Computed values

Calculations on the dissociation step Al(CH₃)(a) → Al(a) + CH₃(a) on tungsten (110) with rev-vdW-DF2 (remark: this method puts whole depositions too far uphill) yield a surface reaction energy ΔE, each adsorbate in its own cell of -0.07 eV.
With ωB97M-V/SMD//B3LYP-D4, we obtain for the reaction of HF with Y(OH)₂(H₂O)–OY(OH)₂(H₂O) (model compound for Y₂O₃) that cleaves the Y–O linkage in aqueous solution (3 additional explicit waters, etchant concentration 1 mol/L, via initial coordination of the entering group to the metal) (remark: this method missed its lab check; includes the metal's uptake of water; the metal may hold too few waters; forms with a further bridge, which can be much lower, were left out) an E_elec(RC) rel. to isolated reactants of -187.5 kJ/mol, an electronic energy change from the separated reactants to the first transition state (forming the Y-F bond) of -166.3 kJ/mol, an electronic energy of the uncleaved intermediate with a new non-water group attached to the metal, relative to the sum of the isolated reactant energies of -206.4 kJ/mol, a relative electronic energy of TS2 (Y-O scission, separated reactants as zero) of -163.5 kJ/mol and a product complex (PC) electronic energy relative to infinitely separated reactants of -178.6 kJ/mol.
With r2SCAN on r2SCAN+rVV10 geometries, we obtain for one Cl2 molecule in SiO₂ in a low-density amorphous state (at the minimum-energy site of one simulation cell, centre 3.52 Å from the closest atom of the guest-free glass, closest contact Cl···O = 2.91 Å) (remark: not checked against measurements; the glass is a bond-switching model) an incorporation energy relative to the isolated gas species (negative if bound) of -0.22 eV.
With PBEsol, we obtain for a rutile TiO₂/GeO₂ (001) superlattice (alternating blocks of 2 and 1 cation planes, no applied stress, P21/c, directions indexed on the ideal rutile cell, taking a ≤ b) (remark: the same calculation in PBEsol on the r2SCAN+rVV10 structure missed its lab check) an ε∞,aa of 6.17, an ε∞ (E ∥ b) of 6.06 and an optical dielectric constant along the c axis of 7.27.